Simulation summary

When erbium incorporated on the carbon sublattice in β-SiC (net charge +3, off-centre Er in the optimised geometry, akin to an interstitial with an adjacent vacancy) is calculated with r2SCAN + T-matrix (remark: not checked against measurements; the defect's scattering is probably a little low; a charged defect's resonance can depend on the cell's size), the first (lowest) phonon-scattering resonance frequency, from phase shifts, whether sharp or broad is 2.3 THz.